crystal & symmetry & system & theory & remark & result \\
\hline
RhPd5 & Cmmm & (010) surface, 11.6 Å film & WC & - & work function 5.1 eV \\
RbScTe2 & R3m & selenium on the tellurium site (site 2 of 2), 1 in 14 & HSE06 & doubtful: it includes the strain energy of another functional's geometry & substitution energy -0.6 eV \\
VSiGe & P3112 & - & r²SCAN & - & energy of formation -0.3 eV per atom \\
Cs2K2CdAsP & R3m & - & GGA-PBEsol & - & energy of formation -0.4 eV per atom \\